First-principles data

Sr2Ag4ZnSn3 (P-4m2)
functional: DFT-r2SCAN
ρλ product along the least favorable axis: 23.6 ×10⁻¹⁶ Ω m²